Calculations on a sheet of Ge2PtS3Se3 (+1% biaxial strain in its plane) with MACE-MPA-0+D3(BJ) (machine-learned potential) yield a strain energy per atom of 2.276 meV/atom and an average in-plane stress σ_2D (+ tensile, − compressive) of 0.995 N/m. With SevenNet-l3i5 (machine-learned potential), we obtain for ordered Mg0.5Zn0.5GeO3 (R3, no. 146) (at 6 GPa) a volume per atom of 10 Å³/atom. Calculations on a sheet of VS2 with DFT (PBE) yield a lattice constant a of 3.185 Å, a mean distance to the closest neighbouring atom of 2.371 Å, a thickness t measured between outermost atomic centres of 2.992 Å, a shortest V–neighbor distance in the first coordination shell of 2.371 Å and a d_max from V to its first coordination shell of 2.371 Å. With SevenNet-0 (machine-learned potential), we obtain for Ti2AgCu3 (P3m1, no. 156) an elastic stiffness constant C44 of 28.54 GPa and a Poisson's ratio ν_H in the Hill approximation of 0.452.